polar o-phase (Pca21) ZrO2 (111) film with 2 layers of metal ions and vacuum on both sides, polar direction c, 46 Å² surface cell with 1 H⁺ attached to the negative face and 1 OH⁻ to the positive face by r²SCAN+rVV10 (remark: not checked against measurements) → average cation–OH bond length for 2-fold coordinated OH on the negative polar surface 2.21 Å, average Bader charge of OH coordinated to 2 cations on the negatively polarized surface -0.71 e
t-HfO2 (001) slab in vacuum (P42/nmc, 6 cation layers), orientation given for a 3.6 × 3.6 × 5.2 Å bulk cell, each surface carrying 1 adsorbed NH3 per 25 Å² by r²SCAN+rVV10 (remark: not checked against measurements; the film left that phase as it relaxed, and what it became depends on the search) → average metal–OH bond length of surface μ_2-OH 2.13 Å, mean net Bader charge of OH bridging 2 cations at the surface -0.68 e
polar o-phase (Pca21) Hf0.5Zr0.5O2 (111) film with 5 layers of metal ions and vacuum on both sides, polar c axis, alternating Hf and Zr planes, 1×2 supercell, 1 OH⁻ adsorbed on the positive surface and 1 H⁺ on the negative surface per 91 Å² cell by r²SCAN+rVV10 (remark: not checked against measurements) → average cation–OH bond length for 2-fold coordinated OH on the negative polar surface 2.20 Å, average Bader charge of OH coordinated to 2 cations on the negatively polarized surface -0.71 e
6-cation-layer brookite TiO2(001) slab in vacuum, orientation given for a 9.2 × 5.4 × 5.1 Å bulk cell, each surface carrying 1 adsorbed H2O per 50 Å² by r²SCAN+rVV10 (remark: not checked against measurements) → average metal–OH bond length of surface μ_2-OH 2.06 Å, mean net Bader charge of OH bridging 2 cations at the surface -0.62 e
freestanding (110)-oriented rutile GeO2 (P42/mnm) film 4 cation layers thick, 2×1 surface unit cell, area 36 Å², H2O adsorbed on both sides, 5 on each by r²SCAN+rVV10 (remark: not checked against measurements) → average metal–OH bond length of surface μ_2-OH 1.93 Å, mean net Bader charge of OH bridging 2 cations at the surface -0.64 e, average Bader charge of surface H2O not bonded to any cation 0.00 e, average metal–H2O bond length of surface μ_1-H2O 1.96 Å, average Bader charge of surface H2O bonded to 1 cation 0.04 e
a free-standing (01-11) film of 6 cation layers cut from hexagonal (P-3m1) La2O3, indexed on a 3.9 × 3.9 × 6.1 Å cell, 2×1 cell, with 5 HF taken up on each face per 55 Å² cell by r²SCAN+rVV10 (remark: not checked against measurements) → average metal–OH bond length of surface μ_2-OH 2.44 Å, mean net Bader charge of OH bridging 2 cations at the surface -0.72 e, average metal–OH bond length of surface μ_3-OH 2.46 Å, mean net Bader charge of OH bridging 3 cations at the surface -0.71 e, average metal–OH bond length of surface μ_5-OH 2.73 Å, mean net Bader charge of OH bridging 5 cations at the surface -0.77 e